Calculated properties

Q: What does LDA give for the (0001) surface plane of Ti$_{2}$W$_{3}$ intermetallic [#166] (13.7 Å thick)?
A: The N(E) within ~0.2 eV of E$_{F}$ is 1.153 states/eV per atom.

Task: estimate the PBEsol result for the (1 1 0) surface plane of Mg$_{2}$TiAu$_{3}$ intermetallic [#123] (8.9 Å thick).
Answer: N(E) within ~0.2 eV of E$_{F}$ 0.648 states/eV per atom and highest spin magnetic moment among all atomic sites 0.672 Bohr magnetons

Q: What does r2SCAN give for the (010) surface of La3Pt2Ge4 [C2/m] (4.3 Å film)?
A: The N(E) within ~0.2 eV of E$_{F}$ is 0.759 states/eV per atom.

Q: What does HSE06 give for a (110) surface slab of MnPtCuAl intermetallic (~11 Å thick)?
A: The N(E) within ~0.2 eV of E$_{F}$ is 0.326 states/eV per atom, the DOS spin polarization near E$_{F}$ is -11.74 % and the highest spin magnetic moment among all atomic sites is 4.421 Bohr magnetons.

Task: estimate the HSE06 result for a (100) surface slab of LaPtAuSi$_{2}$ (lanthanum platinum gold silicide) (approximately 11 Å thick, indexed in the ordered unit cell, with Cu on the outermost Au sites).
Answer: N(E) within ~0.2 eV of E$_{F}$ 0.353 states/eV per atom

Task: estimate the r2SCAN result for a (010) surface slab of BaIr$_{2}$Sn$_{2}$ intermetallic (approximately 12 Å thick, indexed in the ordered unit cell, with Si on the outermost Sn sites).
Answer: N(E) within ~0.2 eV of E$_{F}$ 0.448 states/eV per atom

Task: estimate the r2SCAN result for the (10$\bar{1}$0) surface plane of Ca$_{4}$Pt$_{3}$Ag intermetallic [#166] (5.7 Å thick).
Answer: N(E) within ~0.2 eV of E$_{F}$ 0.324 states/eV per atom

Q: What does GAM give for CoPdZn$_{2}$ intermetallic [#123]?
A: The N(E) within ~0.2 eV of E$_{F}$ is 0.672 states/eV per atom and the mean magnitude of the group velocity on the Fermi surface is 2.786 10⁵ m/s.

Task: estimate the r2SCAN result for a (11$\bar{2}$0) surface slab of La$_{2}$Zr$_{3}$Zn$_{2}$ intermetallic (approximately 8 Å thick, indexed in the ordered unit cell, with Lu on the outermost La sites).
Answer: N(E) within ~0.2 eV of E$_{F}$ 1.081 states/eV per atom

Task: estimate the rVV10 result for the (1 1 0) surface plane of V$_{5}$Pd intermetallic [#12] (11.4 Å thick).
Answer: N(E) within ~0.2 eV of E$_{F}$ 1.036 states/eV per atom

Q: What does SOGGA give for a (1 0 0)-oriented NpAsS surface [#129] (7.6 Å thick)?
A: The N(E) within ~0.2 eV of E$_{F}$ is 2.008 states/eV per atom, the DOS spin polarization near E$_{F}$ is 86.45 % and the highest spin magnetic moment among all atomic sites is 3.784 Bohr magnetons.

Q: What does HSE06 give for the (1 0 1) surface plane of Ba$_{3}$Ti$_{2}$O$_{6}$ (barium titanium oxide) [#139] (11.7 Å thick)?
A: The N(E) within ~0.2 eV of E$_{F}$ is 0.259 states/eV per atom.

Task: estimate the r2SCAN+SOC result for the (1 1 0) surface plane of BaSr$_{4}$Ca$_{8}$ intermetallic [#12] (15.5 Å thick).
Answer: N(E) within ~0.2 eV of E$_{F}$ 1.252 states/eV per atom

Task: estimate the PBEsol result for a (110) surface slab of NbCu$_{2}$ intermetallic (~10 Å slab cut parallel to {100} of the cubic parent structure, with Ag occupying the outermost Cu sites).
Answer: N(E) within ~0.2 eV of E$_{F}$ 0.736 states/eV per atom

Task: estimate the r2SCAN-L result for W$_{2}$Co intermetallic [#140].
Answer: N(E) within ~0.2 eV of E$_{F}$ 0.855 states/eV per atom

Task: estimate the LDA result for Ti$_{2}$GeN [#166].
Answer: N(E) within ~0.2 eV of E$_{F}$ 0.649 states/eV per atom and mean magnitude of the group velocity on the Fermi surface 3.934 10⁵ m/s